Calculated properties

r²SCAN gives Ba3BrCl5 (Amm2, no. 38) a heat of formation of -2.88 eV atom⁻¹.

PBEsol+D3 predicts that CdOSeSr (P63mc, no. 186) has a heat of formation of -1.77 eV atom⁻¹.

RPA@r²SCAN gives H6K2Sn (P-3m1, no. 164) a heat of formation of -0.02 eV atom⁻¹.

SCAN+rVV10 gives AgSe2Y (P3m1, no. 156) a heat of formation of -1.37 eV atom⁻¹.

SOGGA gives Ba2Cu (P-3m1, no. 164) a heat of formation of 0.13 eV atom⁻¹.

LDA gives Li2MgN2Zn (R3m, no. 160) (remark: doubtful: it includes the strain energy of another functional's geometry) a heat of formation of -0.68 eV atom⁻¹.

LDA predicts that Al2Mg6N (Fm-3m, no. 225) has a heat of formation of -0.27 eV atom⁻¹.

PET-OMat-S (machine-learned potential) predicts that half-Heusler CoSbZr has a heat of formation of -0.76 eV atom⁻¹.

r²SCAN gives ZnTiF6 (Fm-3m) a heat of formation of -3.28 eV atom⁻¹.

GGA-PBEsol gives Zr2CSn MAX phase (P63/mmc) a heat of formation of -0.90 eV atom⁻¹.

HSE gives CuNiTiZn (F-43m, no. 216) (remark: doubtful: it includes the strain energy of another functional's geometry) a heat of formation of -0.23 eV atom⁻¹.

r²SCAN gives Ni2CuGa (I4/mmm) a heat of formation of -0.26 eV atom⁻¹.

optPBE-vdW gives Al2BaZn2 (P4/mmm, no. 123) a heat of formation of -0.27 eV atom⁻¹.

GGA-PBEsol gives La2NiSi2Zn (Pmm2, no. 25) (remark: doubtful: it relaxed to a cell whose proportions differ from the given one's by over 8%) a heat of formation of -0.69 eV atom⁻¹.

SCAN+rVV10 gives Hf2Mo2V (R-3m, no. 166) a heat of formation of 0.02 eV atom⁻¹.

HSE predicts that I6LaRbTl2 (R3, no. 146) has a heat of formation of -1.40 eV atom⁻¹.

LDA predicts that NbRh2Cu (Fm-3m) has a heat of formation of -0.36 eV atom⁻¹.

vdW-DF-cx gives Cs2S2Se (Cmc21, no. 36) a heat of formation of -0.97 eV atom⁻¹.

SG4 predicts that HgZn4S2Se3 (R3m) has a heat of formation of -0.54 eV atom⁻¹.

PBEsol+SOC predicts that GeSn2 (P3m1) (remark: doubtful: it includes the strain energy of another functional's geometry) has a heat of formation of 0.06 eV atom⁻¹.

r²SCAN+SOC gives HgPb3SeTe3 (Amm2, no. 38) a heat of formation of -0.36 eV atom⁻¹.

SevenNet-l3i5 (machine-learned potential) predicts that Cd2Cs2S4Sr (C2/m, no. 12) has a heat of formation of -1.19 eV atom⁻¹.

LDA predicts that LaLuNb2O8 (I-4, no. 82) (remark: doubtful: it includes the strain energy of another functional's geometry) has a heat of formation of -3.51 eV atom⁻¹.

GGA-PBEsol predicts that CdAlF6 (R-3) has a heat of formation of -2.50 eV atom⁻¹.

r²SCAN predicts that Ga4Si (I4/m, no. 87) has a heat of formation of 0.29 eV atom⁻¹.

r²SCAN predicts that BeCd2Te3 (Cmc21, no. 36) has a heat of formation of -0.52 eV atom⁻¹.

PET-OMAD-S (machine-learned potential) predicts that Ga2B2As3Sb (Cm) has a heat of formation of 0.06 eV atom⁻¹.

GGA-PBEsol gives MoTa2W (P4/mmm, no. 123) a heat of formation of -0.15 eV atom⁻¹.

WC predicts that C3TaV2W3 (P3m1, no. 156) (remark: doubtful: it includes the strain energy of another functional's geometry) has a heat of formation of -0.34 eV atom⁻¹.

PET-OMat-S (machine-learned potential) predicts that Sn3Si6C (Imm2) has a heat of formation of 0.35 eV atom⁻¹.

r²SCAN gives AlGaN3Sc (P-3m1, no. 164) a heat of formation of -1.21 eV atom⁻¹.

LDA predicts that monoclinic Cu2S3Si (Cc, no. 9) has a heat of formation of -0.58 eV atom⁻¹.